crystal & space group & system & functional & remark & change in relaxed work of separation per Cu atom (bulk-to-surface segregation energy, negative if embrittling) [eV] & relaxed (W$_{sep}$ − W$_{sep}$,pure)/W$_{sep}$,pure [%] \\
\hline
Rh & Fm-3m & brittle cleavage along a (111) sheet of Cu solutes occupying Rh lattice sites, copper sheet concentration 4.0/nm², equivalent to 1 in every 4 primitive planar cells, neutral supercell, split at an interlayer distance of 2.19 Å & PBEsol on rescaled r2SCAN geometries & the same calculation in r2SCAN missed its lab check; may be of another magnetic state & -0.35 & -4.7 \\